Calculated properties

crystal & space group & system & theory & remark & result \\
\hline
Si substituting for Sc at the Σ5 (210)[001] symmetric tilt grain boundary in L12 Al$_3$Sc & - & number of solute atoms per unit GB area = 0.89 nm⁻² & r²SCAN & not checked against measurements & energy of segregation from the same kind of site in bulk Al$_3$Sc to the most stable site (negative if bound) -1.31 eV \\
Mo(110) (clean surface) & - & reaction [C4H7O]* + Ru(tmm)(CO)3 → [C4H7O]Ru(tmm)(CO)2* + CO (Ru(tmm)(CO)3 = tricarbonyl(trimethylenemethane)ruthenium) at a full inhibitor layer of butanal (bound by butanal → C4H7O* + ½ H2; 5.9 per nm²), less one molecule per cell,, surface cell area 1.54 nm², p = 10 Pa & transition-state theory on r2SCAN+rVV10 & not checked against measurements; from a constrained structure, not a true saddle; the final products' energy is unknown; with estimated vibrations & log10 of the site-normalised net rate (s⁻¹) at 150 °C, parallel reactions not considered -32.8; log10 of the site-normalised net rate (s⁻¹) at 250 °C, parallel reactions not considered -27.1; log10 of the site-normalised net rate (s⁻¹) at 350 °C, parallel reactions not considered -23.2 \\
cubic SrTiO3 & Pm-3m & Ta on Sr's site, with the pure elements as reservoirs & rev-vdW-DF2 with HSE06 band edges & not checked against measurements & formation energy for E$_F$ in the middle of the band gap -0.34 eV; q minimizing the formation energy E$_f$(q) at E$_F$ = E$_g$/2 above the VBM 3 e \\
WSi$_2$ & I4/mmm, no. 139 & randomly placed W vacancies, W-site fraction 17%, overall site fraction 5.8/100 & PBEsol & - & r.m.s. atomic displacement √⟨u²⟩ relative to the lattice sites 0.09 angstrom; largest principal strain against the perfect crystal at equal volume (in any cell, uncertain by up to 2 points) 1.0 % \\
O_i near the a-Al$_2$O$_3$/bixbyite In$_2$O$_3$(001) interface & - & 1.9 Å into the amorphous Al2O3 from interface 2, bonded to 2 Al + 1 In at charge +2, bonded to 4 Al at charge -2, Fermi level at the VBM of bixbyite In2O3, against O2 molecules & HISS & one site in one model; not checked against measurements & formation energy, charge state -2 7.28 eV \\
gaseous ZrH2Cl⁺ & - & singlet, cation of: chlorodihydridozirconium & ωB97X-D3(BJ) & - & Hirshfeld charge q(Zr) 1.18 e; Hirshfeld (stockholder) charge of each H atom -0.10 e; Hirshfeld charge q(Cl) 0.02 e \\
ZnGaInO$_4$ & P2/m, no. 10 & vacancy on the O sublattice adjacent to Li incorporated on the Zn sublattice, cation-ordered cell, O site with 3 In + 1 Zn neighbours and average bond length 2.12 Å, M = 1 μB at charge 0, M = 0 μB at charge -1 & HSE06 & one charge is never the lowest (negative U) & mass-weighted displacement ΔQ between charge states 0 and -1 3.72 amu^½ Å; peak atomic displacement for the 0/-1 charge-state pair 0.19 angstrom \\
amorphous 3:1:1 indium-gallium-zinc oxide & - & O atom (neighbours In at 2.01 Å (which has 5 O), In at 2.04 Å (3 O), In at 2.11 Å (6 O); 2.74 Å from the defect) at an O vacancy holding one H (charge 0; as H on metal; the missing O was bonded to 4 In; nearest metals In at 2.1 Å, In at 2.1 Å, In at 2.6 Å, In at 2.6 Å and In at 2.9 Å) & r²SCAN & a learned potential made the glass; it may ionize in a larger cell; this form is never the stable one in HSE06 & s-like net spin within the atom's PAW radius 0.003 electrons; p-projected spin density integrated over the atomic PAW sphere 0.063 electrons \\
the reaction cyclo[CH2CH2CH2CH2CH2]* → cyclo[CH2CH2CH2CH2CH]* + H* on Si-terminated NiSi2(111) & - & - & harmonic transition-state theory on optB88-vdW//rev-vdW-DF2 & the same calculation in rev-vdW-DF2 missed its lab check on barriers & base-10 logarithm of the forward reaction rate constant in s⁻¹ at 200 °C -3.0; base-10 logarithm of the forward reaction rate constant in s⁻¹ at 300 °C -0.4; base-10 logarithm of the forward reaction rate constant in s⁻¹ at 400 °C 1.4; log₁₀(k_−1/s⁻¹), reverse step, per site with θ = 1 for each reacting adsorbate, T = 300 °C -3.5; log10 of the reactive sticking probability at 300 °C -12.2 \\
surface reaction CH$_3$NHC* → CH$_3$NC* + H* on the Si-terminated MnP-type RhSi(011) surface (axes b < a < c) & - & - & optB88-vdW//rev-vdW-DF2 & the same calculation in rev-vdW-DF2 missed its lab check & barrier height from the adsorbed reactant to the transition state 1.05 eV \\
AuAl2 & Fm-3m & Al vacancy & PBEsol & the same calculation in r2SCAN missed its lab check on diffusion in compounds & defect formation energy (effective), E$_f$^eff, for the on-stoichiometry crystal at 300 °C 1.62 eV \\
a free-standing (011) film of 8 cation layers cut from polar orthorhombic (Pca21) HfO2 & - & polar axis c, with 1 H2O taken up on each face and 1 × (H⁺ taken off on the positive face and H⁺ added on the negative face) per 37 Å² cell & r2SCAN+rVV10 & not checked against measurements & effective coordination number (ECoN) of cation layer 1 from the positive polar face 5.6; effective coordination number (ECoN) of cation layer 2 from the positive polar face 6.5; effective coordination number (ECoN) of cation layer 3 from the positive polar face 6.8; effective coordination number (ECoN) of cation layer 4 from the positive polar face 6.7; effective coordination number (ECoN) of cation layer 5 from the positive polar face 6.8; effective coordination number (ECoN) of cation layer 6 from the positive polar face 6.7 \\
H adatom on free-standing penta-PdS$_2$ monolayer & - & - & HSE06 & a hybrid suits the metal reservoir poorly; not checked against measurements & defect formation energy in the neutral charge state, with the chemical potential set by H$_2$ gas 1.05 eV \\
HfO$_2$:Ca (Pca2₁, 3.12% cation-site substitution, 1.56% of O sites vacant for charge balance) & - & (001) film, equibiaxial strain +1%, one SQS realization, cell contents Hf$_{31}$CaO$_{63}$ & r2SCAN+rVV10 & not checked against measurements & theoretical band gap (counting any defect levels) 4.02 eV \\
I-loss channel forming AlF$_2$⁻ in DEA to gaseous AlF$_2$I & - & - & B2GP-PLYP-D3(BJ)//ωB97X-D3(BJ) & not checked against measurements & thermodynamic threshold (T = 0 K) 1.57 eV \\
polar orthorhombic (Pca21) HfO2 with Mn on 3.12% of the cation sites and compensating vacancies on 1.56% of the O sites & - & stress-free, one quasi-random Hf31MnO63 cell, single domain, axis 1 the long one and 3 along the polarization as counted from fluorite & r2SCAN+rVV10 & not checked against measurements & elastic modulus C11 395 GPa; elastic modulus C22 400 GPa; elastic modulus C33 399 GPa; elastic modulus C23 132 GPa; elastic modulus C13 119 GPa; elastic modulus C12 152 GPa \\
amorphous SiO$_2$ surface with an OH density of 4.1 nm⁻² & - & reaction O-H* + Hf(OtBu)4 → O-Hf(OtBu)3* + tBuOH (Hf(OtBu)4 = tetrakis(tert-butoxo)hafnium) at a full inhibitor layer of (dimethylamino)trimethylsilane (bound by SiMe3(NMe2) + H* → SiC3H9* + C2H7N; 2.8 per nm²), cell footprint 1.45 nm² & ωB97M-V//r2SCAN+rVV10 & not checked against measurements; one patch of a glass that a learned potential made; the slab has a lower form & reaction energy from the separated reactants to the separated products 0.63 eV \\
m-ZrO$_2$ & - & Si incorporated on the Zr sublattice, net spin moment: 1 μB for charge +1, 0 μB for charge 0, metastable defect configuration for charge +1 & r²SCAN & the host also self-traps holes; such energies were too low in their lab check & vertical valence-band-to-defect transition energy, initial charge +1 1.33 eV \\
the gas-phase oxidative addition Co(CH2CHCH2)(CO)2 + H2 → CoH2(CH2CHCH2)(CO)2 & - & - & ωB97X-D3(BJ) & a species has a lower, rearranged form & interatomic distance across the former H–H bond in the product 1.69 angstrom; H–H Mayer bond order in the product (cleaved bond) 0.11; new Co–H bond length in the product 1.46 angstrom; Hirshfeld charge on Co in the product -0.02 e \\
amorphous In-Zn-O with In:Zn = 1:3 & - & Zn atom (bonded to 4 O; 3.00 Å from the defect) at an O vacancy holding one H (charge +1; as H on metal; the missing O was bonded to 2 In and 2 Zn; nearest metals Zn at 1.8 Å, In at 2.2 Å, In at 2.4 Å, Zn at 2.6 Å and Zn at 3.0 Å) & r²SCAN & not checked against measurements; a learned potential made the glass; without the cell's charged background, about 0.2 eV higher per unit of positive charge; with the core hole its sign may differ & initial-state contribution to the Zn 1s binding energy shift from the average over Zn atoms in the defect-free film 0.23 eV; initial-state chemical shift of the Zn 1s XPS binding energy from the same atom's defect-free value -0.02 eV \\
Ru & P6$_3$/mmc, no. 194 & step along [-12-10] on the (10-10) surface, single-height step modelled by the stepped (40-41) surface without reconstruction, terraces 16.9 Å across ending in two closely spaced planes, edge termination ranked second in stability by PBEsol, whose most undercoordinated atom is 6-coordinate Ru, for the 6-coordinate Ru atom counting neighbours out to 3.15 Å & PBEsol & - & outward displacement from the bulk position normal to the vicinal surface -0.24 angstrom; mean bond strain with respect to the bulk crystal -4.0 %; mean energy of the filled d states (E$_F$ set to zero) -2.46 eV \\
V + Ni system (two neutral atoms in free space) & - & lowest of the calculated electronic states & scalar-relativistic r2SCAN & - & energy of the highest occupied orbital at an internuclear distance of 0.2 Å -4.21 eV; energy of the highest occupied orbital at an internuclear distance of 0.25 Å -4.79 eV; energy of the highest occupied orbital at an internuclear distance of 0.3 Å -4.46 eV; energy of the highest occupied orbital at an internuclear distance of 0.35 Å -5.17 eV; energy of the highest occupied orbital at an internuclear distance of 0.4 Å -5.23 eV; energy of the highest occupied orbital at an internuclear distance of 0.45 Å -4.84 eV \\
5-layer stack of WSe2 in AbA BaB AcA CaC AcA stacking & - & site letters run upward through the stack, cations lowercase and anions uppercase & LDA & not checked against measurements & theoretical band gap 0.94 eV \\
Ce-substituted Pca2₁ HfO$_2$, 6.25% of cation sites & - & ε = 0% (biaxial), (001) film, Hf$_{30}$Ce$_2$O$_{64}$ SQS supercell, uniform P reversal, spacer and polar layers trading places & r²SCAN & the same calculation in r2SCAN+rVV10 missed its lab check; real films switch at far lower fields & E$_c$ (intrinsic, max. path slope, forward) 16.6 MV/cm; intrinsic coercive field for backward switching, from the steepest slope of the energy path 16.6 MV/cm \\
Si & Fd-3m, no. 227 & ordered alloy with B on 1 of 32 Si sites, I-43m Si$_{31}$B cell, zero net charge, [111] tensile loading, transverse and shear stresses relaxed & PBEsol & not checked against measurements; earlier instabilities weren't tested & ideal tensile strength σ$_{ideal}$ at the first Cauchy stress maximum 21.2 GPa; engineering tensile strain at peak stress 18.7 %; Δσ$_{ideal}$/σ$_{ideal}$(pure host) 4.9 % \\
gas-phase reaction Si(CH3)2(N(CH3)2)2 + Si(OH)(CH3)(OSiH3)2 → Si(CH3)(OSiH3)2(OSi(CH3)2(N(CH3)2)) + HN(CH3)2 & - & second reactant: a molecular model of a silanol beside a methyl; surface modeled: a low-k organosilicate & transition-state theory with Eckart tunneling on PBE0-D3(BJ)//ωB97X-D3(BJ) & not checked against measurements; part of the path wasn't followed, so the barrier may be higher & log₁₀ of the rate coefficient in cm³ molecule⁻¹ s⁻¹ at 100 °C in the high-pressure limit -22.4; log₁₀ of the rate coefficient in cm³ molecule⁻¹ s⁻¹ at 200 °C in the high-pressure limit -21.5; log₁₀ of the rate coefficient in cm³ molecule⁻¹ s⁻¹ at 300 °C in the high-pressure limit -20.8; log₁₀ of the rate coefficient in cm³ molecule⁻¹ s⁻¹ at 400 °C in the high-pressure limit -20.4 \\
Al + Br system (two neutral atoms in free space) & - & lowest state found, repulsive part of V(R), classical collision of moving Al with stationary Br, lab-frame projectile energy & scalar-relativistic r2SCAN & not checked against measurements & S$_n$ at 134 eV 177 eV Å²; S$_n$ at 401 eV 297 eV Å²; S$_n$ at 1338 eV 493 eV Å²; S$_n$ at 4013 eV 676 eV Å² \\
interstitial Cu atom in a-SiOₓ (x = 1.75) & - & lowest-energy site per supercell, averaged over supercells & r²SCAN & not checked against measurements; the glass is a bond-switching model & (+/0) CTL above the VBM 2.96 eV; (0/−) CTL above the VBM 3.01 eV \\
Si/Ti-terminated (131) surface of C54-type TiSi$_2$ with an adsorbed SiH$_3$ layer (lattice constants a < b < c) & - & 1.11 nm² of surface per periodic cell & rev-vdW-DF2 & - & Φ at 6.3 adsorbates per nm² 4.53 eV; mean atoms-in-molecules (Bader) net charge per adsorbate at 6.3 per square nanometre -0.22 e; Φ at 8.1 adsorbates per nm² 4.54 eV; mean atoms-in-molecules (Bader) net charge per adsorbate at 8.1 per square nanometre -0.17 e \\
Si* on Si-terminated Mo$_3$Si(110) & - & 1.35 nm² of surface per periodic cell & optB88-vdW//rev-vdW-DF2 & not checked against measurements & E$_f$ per adsorbate at 17.7 nm⁻² (average, referenced to SiH$_4$(g) and H$_2$(g)) 0.00 eV \\
α-Sb$_2$Te$_3$ & - & vanadium incorporated on the Sb sublattice, growth conditions chosen to minimise the dopant's formation energy, chemical potentials of -1.22 eV (V) and 0 eV (Sb) referenced to the elements & r2SCAN+rVV10 with HSE06 band edges & an unsure finite-size correction; not checked against measurements & E$_f$(q = -1, E$_F$ = E$_{VBM}$) 0.42 eV; formation energy for E$_F$ in the middle of the band gap 0.20 eV \\
rhombohedral TiBaO$_3$ & - & Cr interstitial & r²SCAN & a lower state may be missing & number of unpaired electrons (q = +6) 0.0; number of unpaired electrons (q = +5) 1; number of unpaired electrons (q = +4) 2; number of unpaired electrons (q = +3) 3; number of unpaired electrons (q = +2) 4; local magnetic moment on the Cr atom in charge state +5, within its PAW sphere 1.01 Bohr magnetons \\